Calculated properties

| Formula | Symmetry | Functional | Real part ε1 of the complex permittivity for 633 nm light | Imaginary part of the dielectric function at 633 nm |
|---|---|---|---|---|
| Sc3HfZn2 | P4/mmm | DFT-r2SCAN | -0.33 | 15 |
| MgZnBi | C2/m | r2SCAN+rVV10 | 12 | 25 |
| SrAu2GaAl | P4/nmm | DFT-r2SCAN | -7.7 | 17 |
| Zr2Ir12Si7 | P-3 | DFT-r2SCAN | 8.4 | 25 |
| Ca2YMgTe4 | P2/m | r2SCAN+rVV10 | 5.0 | 1.0 |
| ZrPd6Pt | P4/mmm | DFT-r2SCAN | 5.8 | 32 |
| Ag3Sn | I4/mmm | DFT-r2SCAN | -10 | 16 |
| Au8InAl2 | C2/m | DFT-r2SCAN | -18 | 17 |
| rock-salt SnS | Fm-3m | DFT-r2SCAN | 20 | 24 |
| Sc6CSb2 | Fm-3m | DFT-r2SCAN | 3.3 | 8.8 |
| BaIn2Al2 | I4/mmm | DFT-r2SCAN | 0.59 | 29 |
| Ti4Rh2N | Fd-3m | DFT-r2SCAN | 6.5 | 19 |
| Rh2PtGa2 | P-3m1 | DFT-r2SCAN | -2.9 | 17 |
| Sc2AuGe2 | P4/mbm | DFT-r2SCAN | 4.7 | 22 |
| Er3Pd7P4 | C2/m | DFT-r2SCAN | 4.8 | 14 |
| Y2ScMg3 | P4/mmm | DFT-r2SCAN | -2.1 | 17 |
| Ag3Au2Zn4 | C2/m | DFT-r2SCAN | -16 | 2.4 |
| MgZn2-type ZrFe2 | - | DFT-r2SCAN | 1.1 | 31 |
| Ca2NbIr3 | P63/mmc | DFT-r2SCAN | 0.65 | 24 |
| Sc3Pd2Ga9 | Immm | DFT-r2SCAN | -0.59 | 35 |
| HfPd5 | Cmmm | DFT-r2SCAN | 7.7 | 22 |
| Mg2Ag3 | I4/mmm | DFT-r2SCAN | -14 | 7.2 |
| Rh3Tl2S2 | R-3m | DFT-r2SCAN | -3.1 | 14 |
| BaNiIn6 | P4/mmm | DFT-r2SCAN | 2.5 | 27 |
| PtSbS | Pca21 | DFT-r2SCAN | 6.0 | 19 |
| La2Rh5P2 | P4/mmm | DFT-r2SCAN | -0.96 | 20 |
| Cu3Ag3Zn2 | Amm2 | DFT-r2SCAN | -20 | 5.8 |
| CaLaPt4In2 | P-6m2 | DFT-r2SCAN | -4.5 | 11 |
| Hf4ZnIn2 | Cmmm | DFT-r2SCAN | 5.5 | 24 |
| CaRu2GeSi | I4mm | DFT-r2SCAN | 2.9 | 15 |
| Y3Pd2Au3 | P-62m | DFT-r2SCAN | -4.6 | 11 |
| Cu3Se2 | P-421m | DFT-r2SCAN | 3.2 | 3.3 |